According to r²SCAN, interstitial Fe in InGaZnO4 (P2/m) (with its cations ordered, in the lowest form on its migration path) (remark: a rival form or path lies close; not checked against measurements) has an Ω_rel for q = +2 with EF at the valence-band maximum of 21.6 Å3 and a relaxation volume in charge state +2 with the Fermi level at the conduction band minimum of 28.0 Å3.